At the HSE level, Pd$_{7}$Zn intermetallic [#225] shows a DOS near E$_{F}$ (about ±0.2 eV) of 1.054 states/eV per atom.